First-principles data

α-cristobalite SiO<sub>2</sub>(101) surface with 4.9 single silanol groups per nm², band of the Ru-C stretch of CH bonded to two C and Ru (one mode per cell) at the reacting site after the step O-H* + RuCp2 → O-Ru(C5H5)* + CpH, 1.6 nm² cell
functional: rev-vdW-DF2
remark: such values missed their lab check in r2SCAN+rVV10; the product may have lower forms; less sure, as it couples to atoms that were held
ν̃_harm: 447 cm^-1

H-passivated Si(001)-2×1, band of the Si-B stretch of BH2 bonded to two Si (mixed with the motion of the slab's own bonds; the lower in wavenumber of 2 such; one mode per cell) at the reacting site after the step BH3(g) + H* → BH2* + H2(g) (at a surface Si atom), 2.4 nm² cell
functional: DFT-PBEsol
remark: the product may have lower forms
ν̃_harm: 487 cm^-1